{"formula": "CoNi3Cu4", "sg": "P-4m2", "case": "neutral Co-on-Ni antisite (next to 8 Cu and 4 Ni), 32-atom cell", "xc": "DFT-r2SCAN", "density of states within about 0.4 eV of the Fermi level [states/eV per atom]": 0.790, "spin polarisation near the Fermi level [%]": -57.11, "net spin moment of the cell [μB]": 14.65, "largest spin moment on one atom [μB]": 2.005}
{"formula": "skippenite (Bi2Se2Te)", "sg": "#166", "case": "S atom occupying a Se lattice site (SSe), on 1 of 14 sublattice sites", "xc": "vdW-DF2", "remark": "doubtful: it includes the strain energy of another functional's geometry", "substitution energy [eV]": -0.1}
{"formula": "Na3S4Ta", "sg": "#121", "case": "(100) slab, film thickness 6.2 Å", "xc": "DFT-PBEsol", "electron affinity [eV]": 2.8}
{"formula": "CrN4Ti2Zr", "sg": "#160", "xc": "DFT-PBEsol", "lattice constant a [Å]": 3.044, "lattice constant c [Å]": 28.93, "density [g/cm³]": 6.327, "mean distance to the nearest neighbour [Å]": 2.110, "shortest distance between two atoms [Å]": 2.057}
{"formula": "LiBr", "case": "(11-20) film, about 8 Å thick, with Cl for the outermost Br", "xc": "DFT-HSE06", "ionization potential [eV]": 8.0}
{"formula": "AgCd2InSe4", "sg": "#121", "case": "Zn atom occupying an Ag lattice site (ZnAg), on 1 of 4 sublattice sites", "xc": "DFT-PBEsol", "substitution energy [eV]": -0.2}
{"formula": "AgAuBaGe2", "sg": "#119", "case": "neutral Ge vacancy (VGe), 25 atoms per supercell", "xc": "DFT-r2SCAN", "mean outward shift of the defect site's first shell of neighbours [Å]": 0.385, "largest shift of a host atom [Å]": 0.485}
{"formula": "CoIn5La", "sg": "#123", "case": "neutral La-on-In antisite (LaIn) (12-fold site), 28-atom cell, μi = μi(pure element)", "xc": "DFT-r2SCAN", "formation energy [eV]": 1.1}